DFT results

TiNbN2 [Pmm2]
functional: DFT (PBEsol)
bulk modulus: 301 GPa

HfNbCN [P4/mmm]
functional: DFT (PBE)
bulk modulus: 285 GPa

In6P5As [Cm]
functional: GFN1-xTB (tight binding)
bulk modulus: 65 GPa

ordered Ge0.75Sn0.25 [P-4m2]
functional: PET-OMAD-S (machine-learned potential)
bulk modulus: 55 GPa